Simulation summary

Compound  Space group  Case  Functional  Remark  Result
Al3PAsSb  C222  -  HSE06  -  calculated band gap 1.56 eV
MoAs2  C2/m  +2.25% shear strain between [001] and [010]  PET-MAD-S 1.6 (machine-learned potential)  -  lowest optical phonon at the zone centre (negative if imaginary) 139.4 cm⁻¹
La$_2$SbTe  R3m, no. 160  -  optB88-vdW  -  energy of formation -1.43 eV/atom
Sn$_3$GeC$_2$Pb$_2$  R3m, no. 160  -  SCAN+rVV10  -  density of states within about 0.4 eV of the Fermi level 0.346 states/eV per atom
MgZnS$_2$  P$\bar{4}$m2, no. 115  -  DD-r2SCANH  -  calculated smallest direct gap 4.511 eV
Zr4N2SbS  P-6m2  -  PBEsol  -  elastic constant C44 126.0 GPa; Poisson's ratio (Hill average) 0.287; longitudinal speed of sound in a polycrystal 6.295 km/s; transverse speed of sound in a polycrystal 3.441 km/s; elastic Debye temperature 456.0 K
Mg3ZnSe4  P-43m  -  HSE06  doubtful: it includes the strain energy of another functional's geometry  energy of mixing from ZnSe and MgSe in the F-43m structure 8.534 meV/atom
CsRbK$_2$Au$_2$Bi$_2$  Pm, no. 6  -  r2SCAN  -  highest zone-centre vibration of the computed cell 148.3 cm⁻¹; energy of mixing from CsK3Au2Bi2 and CsRb3Au2Bi2 in the Pm structure 6.548 meV/atom